{"formula": "Bi2Se2Te", "case": "freestanding sheet", "xc": "LDA", "electron affinity [eV]": 4.99}
{"formula": "MoSSe", "case": "sheet", "xc": "LDA", "remark": "doubtful", "electron affinity [eV]": 4.51}